Si₃N₄ (amorphous, surface NH₂: 4.3 nm⁻², surface NH: 4.3 nm⁻²), etch step (*N)2(*NH)SiF + HCl(g) → (*N)(*NH)SiClF + *NH (HCl breaking the Si-N back bond (to *N)), fourfold-coordinated Si, initially 1.61 Å from F and 1.70/1.78/1.82 Å from its N neighbors, 1.78 Å bond dissociates, 1.16 nm² simulation cell
functional: r²SCAN+rVV10
remark: not checked against measurements; its edge-sharing tetrahedra may be unusually reactive; one patch of a glass that a learned potential made; one site of one small amorphous model; the surface is metastable, as it has a lower form
energy of reaction (infinitely separated reactants to product): -0.89 eV

the reaction Ni(PF3)* → Ni* + PF3* on Al-terminated Ni2Al3(10-11)
functional: rev-vdW-DF2
remark: this method puts whole depositions too far uphill; an adsorbate has partly split
ΔEr (each adsorbed species calculated separately): -0.16 eV